crystal & space group & system & functional & net magnetic moment μ [μB per atom] \\
\hline
Ti$_2$NbVO$_8$ & P2/m, No. 10 & +1% biaxial strain parallel to (001) & DFT-r2SCAN & 0.2 \\
Mo$_7$Co & Im$\bar{3}$m, No. 229 & - & r²SCAN-L & 0.3 \\